DFT results

## YRu<sub>2</sub>CP(132) surface in Cmcm
r2SCAN+rVV10 results
work function: 3.87 eV

## α-LiBi(110) surface
r2SCAN results
work function: 3.86 eV

## La<sub>3</sub>Sn intermetallic in Pm-3m, (221)-oriented surface
r2SCAN+rVV10 results
work function: 2.76 eV

## scandium bismuth selenide Sc<sub>2</sub>BiSe in P6<sub>3</sub>/mmc, (10-11)-oriented surface
r2SCAN results
work function: 4.07 eV

## scandium bismuth sulfide Sc<sub>3</sub>Bi<sub>2</sub>S in P-3m1, (10-12)-oriented surface
r2SCAN results
work function: 3.68 eV

## RhGa5 in I4/mcm, (211) surface
r2SCAN results
work function: 4.35 eV

## MnPt<sub>6</sub>Zn<sub>5</sub> intermetallic in Cmmm, (032)-oriented surface
r2SCAN results
work function: 4.72 eV

## Zr5N2 in C2/c, (112) surface
PBEsol results
work function: 3.76 eV

## RbLa2Se3 in P63/mmc, (0001) surface
r2SCAN results
work function: 1.52 eV

## iron nickel germanide Fe<sub>2</sub>Ni<sub>8</sub>Ge in C2/m, (51-1)-oriented surface
r2SCAN results
work function: 4.94 eV

## hcp Hf(20-23) surface
r2SCAN results
work function: 3.73 eV
observed: Hf (hcp, P63/mmc): work function 3.9 eV (photoemission)

## scandium zirconium nitride Sc<sub>2</sub>Zr<sub>3</sub>N<sub>4</sub> in P-3m1, (10-14)-oriented surface
r2SCAN results
work function: 2.76 eV

## Y<sub>3</sub>Cu<sub>2</sub>Ga intermetallic in P-3m1, (11-20)-oriented surface
r2SCAN+rVV10 results
work function: 3.56 eV

## Pd<sub>3</sub>Ag<sub>4</sub> intermetallic in Immm, (001)-oriented surface
r2SCAN results
work function: 4.51 eV

## Sc<sub>12</sub>Co<sub>6</sub>In intermetallic in Im-3, (211)-oriented surface
r2SCAN results
work function: 3.29 eV

## Nb5W4 in I4/mmm, (301) surface
r2SCAN results
work function: 4.61 eV